{"formula": "FeCo5", "sg": "P-3m1", "xc": "WC", "computed band-gap energy [eV]": 0.00}
{"formula": "LiCuIn2Te4", "sg": "I-4", "case": "+1% biaxial strain in the (001) plane", "xc": "optB88-vdW", "computed band-gap energy [eV]": 0.68}
{"formula": "SnSi3O8", "sg": "Immm", "case": "-3% biaxial strain in (001), no Poisson relaxation", "xc": "HSE06@PBE", "computed band-gap energy [eV]": 6.17}
{"formula": "Zr3Al3C5", "sg": "P63/mmc", "case": "-3.6% biaxial strain in (11-20), no Poisson relaxation", "xc": "DFT-PBEsol", "computed band-gap energy [eV]": 0.00, "experiment": "unstrained Zr3Al3C5 (P63/mmc): band gap = 0 eV (metallic, no gap)"}
{"formula": "cubic strontium titanium trioxide", "sg": "Pm-3m", "case": "under 8 GPa", "xc": "DFT-PBEsol", "computed band-gap energy [eV]": 1.92, "experiment": "SrTiO3 (cubic perovskite, Pm-3m) at ambient pressure: band gap = 3.2 eV"}
{"formula": "YAlO3 (yttrium monoaluminate)", "sg": "R-3c", "case": "uniaxial [0001] strain of -3.6%, laterally clamped", "xc": "HSE06@PBE", "computed band-gap energy [eV]": 6.93}
{"formula": "GeTe (germanium(II) telluride)", "case": "free-standing 2D crystal", "xc": "hybrid DFT (HSE06)", "computed band-gap energy [eV]": 0.85}
{"formula": "HgCdSeTe", "sg": "R3m", "case": "using the HgZnSeTe cell parameters", "xc": "PBE0", "computed band-gap energy [eV]": 1.06}